Calculated properties

MoSrF$_{6}$ (P312), -0.8% isotropic strain within the (11$\bar{2}$0) plane; HSE; perpendicular strain ε$_{⊥}$ along the (11$\bar{2}$0) normal: 1.297 %
GaNi$_{4}$Ti (C2/m); r²SCAN; average volume per atom: 12 Å^3/atom
ZnCu$_{2}$SiSe$_{2}$Te$_{2}$ (Fmm2), uniaxial [001] strain of -1%; PET-OMAD-S (machine-learned potential); average volume per atom: 23 Å^3/atom
VCd$_{2}$O$_{4}$ (C2/m); HSE; highest zone-center phonon frequency of the computed cell: 726.1 cm^-1; maximum spin magnetic moment on a single atom: 0.866 μB
CsO$_{4}$Br (F$\bar{4}$3m); LDA (remark: doubtful); hole conductivity effective mass (directional harmonic mean): 2.254 m_e
AgMo (P2$_{1}$/m); r²SCAN (remark: doubtful); ⟨v$_{F}$⟩: 4.952 10⁵ m/s
GeSiC (P3m1), at p = 6 GPa; r²SCAN; D(E) averaged from about 0.2 eV below to about 0.2 eV above E$_{F}$: 0.173 states/eV per atom
AlZn$_{2}$BaSi (Fmm2); r²SCAN; theoretical energy gap: 0.0 eV
SnSeS4 (P2/m), at 2 GPa; optB88-vdW; average volume per atom: 21 Å^3/atom
InZr$_{2}$Mg (Cmmm); vdW-DF3-opt1; D(E) averaged from about 0.4 eV below to about 0.4 eV above E$_{F}$: 0.848 states/eV per atom
Al$_{3}$InAsSb$_{3}$ (Cm), at p = 2 GPa; r²SCAN (remark: without LO-TO splitting); highest optical phonon frequency at Γ: 362 cm^-1
Sc$_{2}$Se$_{2}$Te (Immm); GGA-PBEsol (remark: without LO-TO splitting); highest optical phonon frequency at Γ: 253 cm^-1
chalcopyrite copper gallium diselenide, +0.5% isotropic strain within the (100) plane; r²SCAN; ΔE vs. the undeformed cell: 0.302 meV atom⁻¹; half-trace of the in-plane stress tensor (compression negative): 0.438 GPa
TaRbSI$_{4}$ (C2); GGA-PBEsol; mean I NN distance: 2.767 Å
kesterite-type ZnCu$_{2}$GeTe$_{4}$, uniaxial [100] strain of +2%; LDA; ΔE vs. the undeformed cell: 1.587 meV atom⁻¹; axial stress under uniaxial loading (tensile positive): 0.995 GPa
GaScCdSe$_{2}$Te$_{2}$ (C2); GGA-PBEsol; Debye temperature from elastic constants: 145.7 K
ZnHfO3 (R-3); SevenNet-l3i5 (machine-learned potential); min. optical phonon freq. at Γ (imag. as negative): 90.41 cm^-1
CaSrBr$_{4}$ (Cmmm); GGA-PBEsol; conduction-band effective mass: 0.39 m_e
AgBaS$_{2}$ (P4/mmm); LDA; D(E) averaged from about 0.4 eV below to about 0.4 eV above E$_{F}$: 0.368 states/eV per atom
MgCu2Ga (P4/mmm), +3.6% shear strain between [100] and [001]; HSE; min. optical phonon freq. at Γ (imag. as negative): 76.12 cm^-1
K$_{4}$H$_{2}$ClBr (P2/m), -1.5% isotropic strain within the (001) plane; HSE (remark: without LO-TO splitting); highest optical phonon frequency at Γ: 624 cm^-1
Sr4Ag3AuP2Sb2 (Imm2); PET-OMAD-S (machine-learned potential); shear modulus (VRH average): 32.80 GPa; polycrystalline Young's modulus (Hill): 81.81 GPa; highest zone-center phonon frequency of the computed cell: 245.3 cm^-1; ΔH$_{mix}$ relative to Sr$_{2}$Ag$_{2}$PSb (P$\bar{6}$m2) and Sr$_{2}$Au$_{2}$PSb (P$\bar{6}$m2): 2.199 meV atom⁻¹; ν$_{H}$: 0.247; longitudinal acoustic velocity (polycrystalline average): 3.879 km/s
Ga$_{2}$Cu$_{2}$Ir$_{2}$TiHf (P$\bar{4}$m2); r²SCAN; D(E) averaged from about 0.2 eV below to about 0.2 eV above E$_{F}$: 0.633 states/eV per atom
CClF3 (Cmc21), at 6 GPa; MACE-MPA-0+D3(BJ) (machine-learned potential); average volume per atom: 13 Å^3/atom